Crystal, Space group, Case, Method, Remark, Result, experiment
TaWC, P3m1, "Si substituting for C, 1 in 9", r2SCAN, -, substitution energy 3.6 eV, -
AlTi3C2 MAX phase, -, -, PBEsol, -, density of states within about 0.4 eV of the Fermi level 0.321 states/eV per atom, -
Nb4C3, R-3m, "(11-20) surface, 7.8 Å film", PBEsol, -, density of states within about 0.2 eV of the Fermi level 0.621 states/eV per atom, -
beta-Lu2Si2O7, -, "(110) face, 15.8 Å thick film", PBE, -, ionization energy 6.6 eV, -
MoHfP2, Imm2, -, PET-OMat-S (machine-learned potential), -, bulk modulus 170 GPa, -
monoclinic HfO2, -, "(010) face, 7.7 Å thick film", PBEsol, -, electron affinity 1.8 eV, HfO2 (phase not stated): electron affinity 2.5 eV
Pt4Se3STe4, -, nanosheet, PBEsol, doubtful: the cell and its end members may not have kept one structure, energy of mixing from PtSeTe and PtSTe as such sheets -1.336 meV/atom, -
TiO2, Pnma, "(001) face, 4.5 Å thick film", PBEsol, -, surface energy 0.8 J/m², "TiO2 (rutile, P42/mnm): mean surface energy 2.2 J/m² (calorimetry)"
Si3C, P3m1, "(11-20) face, 10.1 Å thick film", LDA, -, work function 4.8 eV, -
face-centered cubic Co, -, -, TPSS, -, calculated band gap 0.0 eV, "band gap 0 eV (A1, metallic, no gap)"
hcp Al, P63/mmc, -, PBE, -, density of states within about 0.4 eV of the Fermi level 0.443 states/eV per atom, -
AgCrTe2, R3m, "(11-20) surface, 4.1 Å film", PBE, -, mean distance to the nearest neighbour 2.665 Å; distance between the film's outermost nuclei 2.829 Å; shortest distance between two atoms 2.614 Å, -
hcp Y, -, "(10-10) face, 12.5 Å thick film", r2SCAN, -, surface energy 1.0 J/m², -
AlIn2P3, Cc, "(010) face, 6.1 Å thick film", HSE06@PBE, -, ionization energy 5.8 eV, -
zinc-blende CdS, F-43m, "(110) face, 14.4 Å thick film", PBEsol, -, ionization energy 6.0 eV, "CdS (phase not stated): ionisation energy 6.7 eV (single crystal, (110) face, 1x1 surface)"
Zn2ScTe3H, P-6m2, "(11-20) face, 7.8 Å thick film", PBEsol, -, ionization energy 5.2 eV, -
2H-TaS2, -, "nanosheet, 5 ML", PBE+D3(BJ), -, mean distance to the nearest neighbour 2.469 Å; height between the outermost atoms 27.19 Å; mean spacing of the layers 6.011 Å, -
In6Te3Se2S, P3m1, "cadmium-for-indium substitution (site 5 of 6), 16.7% Cd doping", r2SCAN+D3(BJ), -, lattice constant a 4.153 Å; lattice constant c 25.46 Å; mean distance from the doped site to its 4 nearest neighbours 2.769 Å; change in volume per atom -1.278 %, -
Zn3Ag, P-6m2, "(11-20) face, 8.6 Å thick film", PBE, doubtful, density of states within about 0.2 eV of the Fermi level 0.318 states/eV per atom, -
antifluorite Rb2Se, Fm-3m, "(110) face, 23.0 Å thick film", PBE0@PBE, -, calculated smallest direct gap 3.161 eV, -
ZrTi3Si8, Amm2, "neutral Ti-on-Si antisite (next to 4 Si, 2 Ti and 2 Zr), 36-atom cell", PBEsol, -, density of states within about 0.4 eV of the Fermi level 0.384 states/eV per atom, -
GaSc2N3, P-3m1, "neutral gallium vacancy, calculated in a cell of 24 atoms", PBE, -, mean outward shift of the defect site's first shell of neighbours 0.117 Å; largest shift of a host atom 0.117 Å, -
SnSi2, P3m1, -, PBEsol, -, volume 25 Å³ per atom, -
InTe, P63/mmc, "cadmium-for-indium substitution, 1/16 substitution", LDA, doubtful, net spin moment of the cell 0.222 μB; largest spin moment on one atom 0.017 μB, -
MgSiO3, C2/m, "(100) face, 12.3 Å thick film", LDA, -, ionization energy 8.2 eV, -
3R-MoSe2, -, "nanosheet, 4 ML", LDA+SOC, doubtful, electron affinity 4.3 eV, -
beta-Ge3N4, P63/m, "(0001) face, 6.2 Å thick film", PET-OMat-S+D3(BJ) (machine-learned potential), -, surface energy 2.2 J/m², -
GeSi11, Pmm2, "neutral silicon vacancy (site 6 of 7), 24-atom host supercell, Ge-rich regime", PBE, doubtful: it includes the strain energy of another functional's geometry, formation energy 3.4 eV, -
Na2TeO3, P-3, -, SCAN, -, formation energy -1.6 eV per atom, Na2TeO3 (P21/c): formation enthalpy -1003 kJ/mol
CaMg2, P63/mmc, "La substituting for Ca, 1 in 12", PBEsol, doubtful, substitution energy 0.0 eV, -
Si7C, P-43m, -, PBEsol, -, density 2.523 g/cm³; mean distance to the nearest neighbour 2.120 Å; lattice constant a 5.159 Å; mean distance from C to its 4 nearest neighbours 1.999 Å; mean distance from Si to its 4 nearest neighbours 2.276 Å, -
BiNaF4, R-3m, "(11-20) face, 4.0 Å thick film", PBE, -, calculated band gap 4.5 eV, -